Computed values

transition state for the gas-phase protolysis reaction Pt(CH$_3$)(NH$_2$)(CO)$_2$ + NH$_3$ → Pt(NH$_2$)$_2$(CO)$_2$ + CH$_4$, reaction path with spin multiplicity 1 by ωB97X-D3(BJ) -> Pt-C distance (breaking bond) 2.71 Å, Pt-C Mayer bond order (breaking bond) 0.40, H-N distance (breaking bond) 1.19 Å, H-N Mayer bond order (breaking bond) 0.53, Pt-N distance (forming bond) 2.13 Å, Pt-N Mayer bond order (forming bond) 0.53
gas-phase chlorination of the Pt precursor MeCpPtMe3 by SiCl$_4$ to MeCpPtMe2Cl, with SiCl$_3$CH$_3$ as coproduct by ωB97X-D3(BJ) -> Pt-C distance (reacting bond in the first reactant) 2.05 Å, Pt-C Mayer bond order (reacting bond in the first reactant) 0.95, Hirshfeld charge on the Pt in the first reactant 0.49 e, Si-Cl distance (reacting bond in the second reactant) 2.02 Å, Si-Cl Mayer bond order (reacting bond in the second reactant) 1.25, Hirshfeld charge on the Si in the second reactant 0.34 e